Simulation summary

At the HSE06 on r2SCAN+rVV10 geometries level, planar-constrained hexagonal h-GaN with 33.3% of the cations replaced by La (clamped to the wurtzite phase's (0001) plane at +1% biaxial strain, one quasi-random Ga32La16N48 cell) (remark: this method missed its lab check) shows a calculated band gap (counting any defect levels) of 1.9 eV.
At the ωB97M-V//r2SCAN+rVV10 level, the reaction Sc* + F* + SiI4(g) → ScI* + SiFI3(g) at a top Sc atom (originally bonded to 5 F) on ScF₃(100) at its fivefold site (1.62 nm² cell) (remark: not checked against measurements) shows a reaction energy of the ligand's uptake of -0.62 eV.
At the DFT-HSE06 level, Si on Al's site in alpha-Al2O3 in R-3c (charge 0, spin 1/2, about C3 symmetry, nucleus: Al with 6 O at 1.92 Å, 2.81 Å from the atom with the most spin) (remark: this charge is never the stable one) shows a quadrupole coupling eQVzz/h of ²⁷Al of 1.76 MHz, a field-gradient asymmetry η of 0.00, a net spin on the atom (in its Voronoi cell) of 0.000 electrons, a net s spin on the atom (in its PAW sphere) of -0.001 electrons, a net p spin on the atom (in its PAW sphere) of -0.002 electrons and a net d spin on the atom (in its PAW sphere) of -0.001 electrons.
According to r2SCAN+rVV10, free-standing defect-free H-phase MoS₂ monolayer with one Na adatom, at 6% biaxial tensile strain (where it lands) (remark: the spin state depends on the k-mesh) has a Hirshfeld moment of Na of 0.00 μB and a net spin moment of 1 μB.
According to HSE06 on r2SCAN geometries, an O atom (bonded to 4 Zn; 3.66 Å from the defect) at interstitial H (charge +1; as a hydroxyl; nearest metals Zn at 2.5 Å, Zn at 2.7 Å, Zn at 2.8 Å, Ga at 2.8 Å and Ga at 3.1 Å) in amorphous gallium zinc oxide with an atomic Ga:Zn ratio of 1:2 (remark: such values missed their lab check; a learned potential made the glass; includes a lasting rearrangement of the glass) has a quadrupole coupling C_Q of ¹⁷O of 1.99 MHz.
According to rev-vdW-DF2, the elementary step MoO(OH)* + * → MoO* + OH* on Mo(111) (remark: this method missed its lab check; no saddle was found on the path) has an energy of the proposed path's top above the adsorbed reactant of 0.67 eV.
According to binary-encounter-Bethe (BEB) theory on Hartree-Fock orbitals with an ωB97M-V threshold, gaseous Pt(CO)2(NCMe) (name: (acetonitrile)dicarbonylplatinum) (remark: not checked against measurements; Hartree-Fock's electronic state may differ from DFT's) has a total electron-impact ionization cross section at 10 eV of 0.633 Å², a total electron-impact ionization cross section at 12 eV of 1.63 Å², a total electron-impact ionization cross section at 15 eV of 3.19 Å², a total electron-impact ionization cross section at 20 eV of 6.23 Å², a total electron-impact ionization cross section at 30 eV of 11.7 Å² and a total electron-impact ionization cross section at 50 eV of 16.5 Å².
According to HISS, interstitial O near the interface of HfO₂/SiO₂ on Si(001) (1.4 Å into the amorphous SiO2 from interface 1, the upper (001) face of Si against SiO2, bonded to 2 Si at charge 0, Fermi level at the VBM of Si, against O2 molecules) (remark: one site in one model; the defect moves or rebonds away from this site; not converged with the cell's size; not checked against measurements) has a formation energy (charge 0) of -4.79 eV.
According to PBE0-D3(BJ)//ωB97X-D3(BJ), the gas-phase dissociative ionization e⁻ + tfac → CH3C(O)CHCO + CF3⁺ + 2 e⁻ (parent molecule: the neutral radical of the trifluoroacetylacetonato ligand) (remark: not checked against measurements) has a thermochemical threshold energy at 0 K of 10.24 eV.
According to ωB97M-V/SMD//B3LYP-D4 with no outer waters, the aqueous conversion of [Fe(NO3)(H2O)5]²⁺ (pentagonal bipyramidal, sextet, ligand bound by 2 O) to [Fe(NO3)(H2O)4]²⁺ (octahedral, sextet, ligand bound by 2 O) (balanced by liquid water; ligand, in any protonation state: nitrate) (remark: not checked against measurements) has a standard Gibbs energy change at 25 °C of 17.9 kJ/mol.
At the r2SCAN+rVV10 level, the reaction PH3(g) + H* → PH2* + H2(g) (exchange with a surface group; the molecule's H atom bonds to the surface group's H atom, and the rest of the molecule stays on the surface) at a surface P atom on In₀.₅Ga₀.₅P(001) 2×2 surface under H coverage (one H on each dimer, 1.28 nm² cell) (remark: one random arrangement of the alloy) shows a zero-point correction to the activation barrier (from the adsorbed state) of -0.09 eV, a zero-point correction to the transition-state energy (relative to the separated reactants) of -0.05 eV, a zero-point correction to the adsorption energy before reaction of 0.04 eV and a zero-point correction to the reaction energy (from the separated reactants to the separated products) of -0.12 eV.
According to RPBE//r2SCAN+rVV10, the reaction Cl(surface) + 1/2 F2(g) → F(surface) + 1/2 Cl2(g) on Si(111), with one Cl on each top Si atom, after replacing 0.9 Cl per nm² by F (1.15 nm² cell) (remark: r2SCAN+rVV10 missed its lab check on metals) has a mean reaction energy (from zero up to this coverage) of -2.13 eV.
According to transition-state theory on r2SCAN+rVV10, an isolated Au adatom on TiN(111) with O adsorbed at full coverage on the would-be N sites of the next layer (remark: this method missed its lab check on barriers; the adatom is metastable, as it's lower once it enters or rearranges the surface; an idealized termination; the prefactor is assumed, and may be tenfold off) has a rate per path of hopping in the easiest direction (25 °C) of 2.8e+11 s⁻¹.
According to r2SCAN+rVV10, t-phase (P42/nmc) HfO₂ with W dopants on 6.25% and compensating vacancies on 3.12% of the cation sublattice (stress-free, one quasi-random Hf29W2O64 cell) (remark: not checked against measurements; the tetragonal cell is distorted, and is tetragonal only on average; the cell is held, and may deform if free) has a mean optical permittivity of 4.76.
According to rev-vdW-DF2//r2SCAN+rVV10, the reaction O-SiMe3* + Hf(NEtMe)4 → O-Hf(NEtMe)3* + SiMe3(NEtMe) (inhibitor's displacement; following O-H* + SiMe3(NMe2) → O-SiMe3* + HNMe2; the grafted Si is bonded to one O of the surface) on α-cristobalite SiO₂(101) with 4.9 single Si-OH groups per nm² (1.63 nm² cell) (remark: not checked against measurements; includes a rearrangement after desorption; other bonds change too) has a desorption energy of the gaseous product of -1.06 eV.
According to r2SCAN-D4//PBE0-D3(BJ), the gas-phase reaction SiH2Br2 → SiH2Br + Br (remark: not checked against measurements) has a reaction enthalpy at 298 K of 373.9 kJ/mol.
At the DD-PBE0 on HSE06 geometries level, an oxygen vacancy defect paired with interstitial hydrogen (Vac_O–Hᵢ) in hexagonal La₂O₃ in P3̄m1 (charge -2, spin 3/2, on the O site with 4 La at a mean 2.39 Å, about C3v symmetry, nucleus: O with 4 La at 2.33 to 2.43 Å, 4.65 Å from the atom with the most spin, mean of 6 alike) (remark: the ground state is unsure) shows an isotropic ¹⁷O hyperfine coupling a of -0.58 MHz, an axial ¹⁷O hyperfine coupling b (A∥ = a + 2b) of -0.59 MHz, a quadrupole coupling eQVzz/h of ¹⁷O of 0.60 MHz and a net spin on the atom (in its Voronoi cell) of 0.044 electrons.
At the ωB97M-V//ωB97X-D3(BJ) level, the gas-phase reaction ScCl₃(CO)⁻ → ScCl₃⁻ + CO (remark: not checked against measurements) shows a dissociation energy at 0 K of 0.64 eV.
At the detailed balance with unit sticking on RPBE//rev-vdW-DF2 level, SiH3CH3 adsorbed on Ru/Si-terminated CsCl-type RuSi(110) (remark: the same calculation in rev-vdW-DF2 missed its lab check on binding energies) shows a log10 of the desorption rate constant in s⁻¹ (200 °C) of 7.3, a log10 of the desorption rate constant in s⁻¹ (300 °C) of 8.9 and a log10 of the desorption rate constant in s⁻¹ (400 °C) of 10.0.
At the RPBE//r2SCAN+rVV10 level, an inhibitor layer of acetone (bound by acetone → C3H5O* + ½ H2) on clean Ru(0001) (1.57 nm² cell) (remark: r2SCAN+rVV10 missed its lab check on layers' densities and losses) shows a saturation coverage (until sites run out or further molecules gain over 1.0 eV less than the first) of 3.8 molecules per nm².
According to PBEsol on r2SCAN+rVV10 geometries, an isolated slab with 5 metal-atom layers built from bulk antipolar Pbca HfO₂ in the (211) orientation (indexed on a 10.0 × 5.2 × 5.0 Å cell, with 8 H2O taken up on each face per 89 Å² cell) (remark: not checked against measurements) has an energy relative to the bulk monoclinic (P21/c) phase and free H2O at 0 K of -64.3 meV per cation and an energy of the crystal that it was cut from relative to the bulk monoclinic (P21/c) phase of 42.3 meV per cation.
At the r2SCAN+rVV10 on rescaled r2SCAN geometries level, interstitial boron (Bᵢ) in cubic CoAl in Pm3̄m (under 1 bar each of B2H6 and H2, if no compound forms) (remark: not checked against measurements; run without spin, though r2SCAN would give the crystal moments) shows a log10 of the solubility in B atoms per host atom (100 °C) of -40.0, a log10 of the solubility in B atoms per host atom (400 °C) of -19.9 and a log10 of the solubility in B atoms per host atom (800 °C) of -10.5.
At the DD-r2SCAN level, substitutional yttrium on the aluminum site paired with an aluminum vacancy defect (Y_Al–Vac_Al) in wurtzite AlN in P6₃mc (net spin 2 μB at charge -1 and 1 μB at charge -2, in a metastable form at charge -2) (remark: such values missed their lab check) shows a relaxation energy (charge -1, from the geometry of charge -2) of 0.82 eV, a Huang Rhys factor (charge -1, from the geometry of charge -2) of 15, an effective phonon energy (charge -1, along the -1/-2 configuration coordinate) of 46 meV, a relaxation energy (charge -2, from the geometry of charge -1) of 0.86 eV, a Huang Rhys factor (charge -2, from the geometry of charge -1) of 16 and an effective phonon energy (charge -2, along the -1/-2 configuration coordinate) of 45 meV.
At the transition-state theory on r2SCAN+rVV10 level, the reaction N-H* + Ru(C6H6)(chd) → N-Ru(chd)(C6H6·H)* (Ru(C6H6)(chd) = (benzene)(1,3-cyclohexadiene)ruthenium) on amorphous Si₃N₄ surface with 4.3 NH₂ nm⁻² and 4.3 NH nm⁻² (1.16 nm² cell, gas at 10 Pa) (remark: this method missed its lab check on sticking probabilities; a lower path may exist; its edge-sharing tetrahedra may be unusually reactive; one patch of a glass that a learned potential made; the product can fall back, so it assumes a further step that takes 1 s; the slab has a lower form; with estimated vibrations) shows a log10 of the net rate per site in s⁻¹, ignoring competing reactions (150 °C) of -23.1, a log10 of the net rate per site in s⁻¹, ignoring competing reactions (250 °C) of -21.7, a log10 of the net rate per site in s⁻¹, ignoring competing reactions (350 °C) of -20.6 and a log10 of the net rate per site in s⁻¹, ignoring competing reactions (450 °C) of -19.9.